Calculated properties

When interstitial H near the interface of amorphous Al2O3 on monolayer WSe2 (0.4 Å into the monolayer WSe2 from interface 2, bonded to 1 O at charge +1, bonded to 1 Al at charge -1) is calculated with TASK (remark: one site in one model; one charge is only metastable; includes a wider rearrangement of the stack; not converged with the cell's size; its depth differs with its charge; the same calculation in HSE06 missed its lab check), the +1/0 transition energy above the valence-band top of single-layer WSe2 is 2.25 eV.

We ran HISS on a near-interface Se vacancy with one extra H atom in the a-HfO2/1L WSe2 stack (distance to interface 1 = 1.6 Å, in 1L-WSe2) (remark: one site in one model; one charge is only metastable; includes a wider rearrangement of the stack; its depth differs with its charge; the same calculation in HSE06 missed its lab check) and found that its -2/-3 transition energy above the valence-band top of single-layer WSe2 is 2.05 eV.